First-principles data

- fluorinated monoclinic HfO2(001), with 7.6 bridging F per nm², after replacing 1.9 O per nm² by 2 F each, reaction O(surface) + 2 HF(g) → 2 F(surface) + H2O(g), 1.05 nm² cell: HSE06//r2SCAN+rVV10 (remark: not checked against measurements; a rebuilt layer, which a real surface needn't reach; the starting surface has a lower form) ΔEr averaged over coverage from 0 to this value -1.68 eV, average ΔE of reaction over the coverage range from 0.9 per nm² to the present coverage -1.61 eV
- O vacancy with added Se near the amorphous Al2O3/amorphous InGaZnO4 interface, a-InGaZnO4 side of interface 1, d = 0.2 Å: DFT-HSE06 (remark: one site in one model; the passivant doesn't stay bonded at the defect; includes a wider rearrangement of the stack; an unsure charge correction; its depth differs with its charge; this method missed its lab check) (+6/+4) charge transition level above the a-InGaZnO4 VBM 1.18 eV
- a-GaZnO (Ga:Zn = 1:1), O atom (bonded to 3 Ga; 2.60 Å from the defect) at an O vacancy holding two H (charge +2; as one H on metal and a hydroxyl; the missing O was bonded to 2 Ga and 1 Zn; nearest metals Ga at 1.7 Å, Ga at 1.9 Å, Zn at 2.3 Å, Zn at 2.7 Å and Ga at 3.4 Å): HSE06 on r2SCAN geometries (remark: such values missed their lab check; a learned potential made the glass) NQCC C_Q for ¹⁷O 4.61 MHz
- reaction Co(acac)3* + H* → Co(acac)2* + Hacac* on Co/Si-terminated CoSi2(110), Hacac: acetylacetone (enol), acac: acetylacetonate: optB88-vdW//rev-vdW-DF2 (remark: the same calculation in rev-vdW-DF2 missed its lab check; only an estimate, as no saddle converged) activation energy relative to the separately adsorbed reactants 1.01 eV
- InAl7N8 in Cm, B on N's site, an ordered alloy, on the 2a site with 4 Al neighbours at a mean 1.94 Å: DFT-r2SCAN Bader charge of the B atom in charge state +6 2.25 e
- amorphous 1:4:1 indium-gallium-zinc oxide, 22 non-hydroxyl O atoms (those within 4 Å of the defect) at an O vacancy holding two H (charge +2; as one H on metal and a hydroxyl; the missing O was bonded to 2 Ga and 1 Zn; nearest metals Ga at 1.8 Å, Ga at 1.9 Å, Zn at 2.6 Å, Ga at 2.9 Å and Ga at 3.7 Å): DFT-r2SCAN (remark: not checked against measurements; a learned potential made the glass; without the cell's charged background, about 0.2 eV higher per unit of positive charge) average initial-state O 1s core-level binding energy shift relative to the same atoms in the defect-free structure 0.26 eV
- amorphous 2:3:1 indium-gallium-zinc oxide, Ga atom (bonded to 4 O; 3.87 Å from the defect) at an O vacancy holding two H (charge 0; as two H on metals; the missing O was bonded to 1 In and 2 Ga; nearest metals In at 1.9 Å, Ga at 2.0 Å, Ga at 2.5 Å, Ga at 3.2 Å and Ga at 3.6 Å): LAK on r2SCAN geometries (remark: such values missed their lab check; a learned potential made the glass; includes a lasting rearrangement of the glass) ⁷¹Ga quadrupole coupling constant (C_Q) 11.1 MHz
- Pca2_1 Hf0.5Zr0.5O2 (101) slab in vacuum (8 cation layers), polar c axis, alternating Hf/Zr planes, 1 × (O → 2 Cl) per 37 Å² surface cell on each side: r2SCAN+rVV10 (remark: not checked against measurements; it may have no barrier to the lower form; only metastable) mean bond length of Cl bound to 1 cation (at the polarization's negative face) 2.40 Å, mean Bader charge of Cl bound to 1 cation (at the polarization's negative face) -0.65 e, avg. O bond length (O CN = 3, negative polar face) 2.09 Å, mean Bader charge on O atoms coordinated to 3 cations on the negatively poled surface -1.29 e